DFT results

CsCl-type ThBi | DFT (r2SCAN) | density of states within about 0.2 eV of the Fermi level 1.003 states/eV per atom | mean Fermi velocity 4.026 10⁵ m/s